- clean TiN(100), C atom (bonded to H and 2 C) of intact adsorbed acetylacetone (enol), coverage 0.86 per nm²: r2SCAN on r2SCAN+rVV10 geometries ground-state Bader charge of C -0.07 e, Bader charge of C with the core hole (hole charge included) -1.27 e, Bader electrons gained by the adsorbate upon core-hole creation (overestimates the charge transfer) 0.60
- gaseous tert-butylhydrazine (tBuNHNH2), C atom (bonded to 3 H and C; one of 3 alike), isolated molecule: r2SCAN on r2SCAN+rVV10 geometries ground-state Bader charge of C -0.02 e, Bader charge of C with the core hole (hole charge included) -1.09 e, difference between the highest and lowest initial-state C 1s shifts of like atoms 0.32 eV
- Si(100)-(2×1) slab with one OH at the same end of every dimer in a row and one H at the opposite end, C atom (in C5H2F6O2; bonded to 3 F and C; one of 2 alike) of reacted hexafluoroacetylacetone (enol) (inserted into a surface Si-Si bond), coverage 0.85 per nm²: r2SCAN on r2SCAN+rVV10 geometries (remark: other products may be lower) ground-state Bader charge of C 1.85 e, difference between the highest and lowest initial-state C 1s shifts of like atoms 0.06 eV
- adsorbate-free Mo (110) facet, C atom (bonded to 3 H and Hf, and to 2 Mo of the surface) of intact adsorbed HfCp2Me2, coverage 0.89 per nm²: r2SCAN on r2SCAN+rVV10 geometries (remark: partly dissociated, with a bond stretched by over 18%; at best metastable, as a reacted form is lower) ground-state Bader charge of C -0.49 e, Bader charge of C with the core hole (hole charge included) -1.21 e, Bader electrons gained by the adsorbate upon core-hole creation (overestimates the charge transfer) 0.75
- bare Ru(0001), C atom (in CH3AlCl; bonded to 3 H and Al) of reacted AlMeCl2 (split into CH3AlCl (on Ru) and Cl (on Ru)), coverage 0.99 per nm²: r2SCAN on r2SCAN+rVV10 geometries (remark: other products may be lower) ground-state Bader charge of C -0.73 e, Bader charge of C with the core hole (hole charge included) -1.36 e, Bader electrons gained by the adsorbate upon core-hole creation (overestimates the charge transfer) 0.62
- (111)-oriented bixbyite In<sub>2</sub>O<sub>3</sub> with a bare surface, C atom (in C2H3O2; bonded to 2 O and C) of reacted acetic acid (split into C2H3O2 (on In) and H (on O)), coverage 0.56 per nm²: r2SCAN on r2SCAN+rVV10 geometries (remark: other products may be lower; less sure, as electrons probably drifted into a level that the hole pulls down) Bader charge of C with the core hole (hole charge included) 0.44 e, Bader electrons gained by the adsorbate upon core-hole creation (overestimates the charge transfer) 0.31
- clean monoclinic HfO<sub>2</sub>(-111) slab, C atom (bonded to 3 H and Si; one of 3 alike) of intact adsorbed SiMe3Cl, coverage 0.76 per nm²: r2SCAN on r2SCAN+rVV10 geometries (remark: at best metastable, as a reacted form is lower) ground-state Bader charge of C -0.76 e, Bader charge of C with the core hole (hole charge included) -1.40 e, Bader electrons gained by the adsorbate upon core-hole creation (overestimates the charge transfer) 0.08, difference between the highest and lowest initial-state C 1s shifts of like atoms 0.34 eV
- amorphous SiO<sub>2</sub> surface at a coverage of 4.1 OH per nm², C atom (in C4H10Al; bonded to 2 H, C and Al; one of 2 alike) of reacted AlEt3 (split into C4H10Al (on O) and C2H5 (on Si)), coverage 0.69 per nm²: r2SCAN on r2SCAN+rVV10 geometries (remark: one small patch, and a learned potential made the glass; the surface is metastable, as it has a lower form; other products may be lower) ground-state Bader charge of C -0.72 e, Bader charge of C with the core hole (hole charge included) -1.36 e, Bader electrons gained by the adsorbate upon core-hole creation (overestimates the charge transfer) 0.10, difference between the highest and lowest initial-state C 1s shifts of like atoms 0.13 eV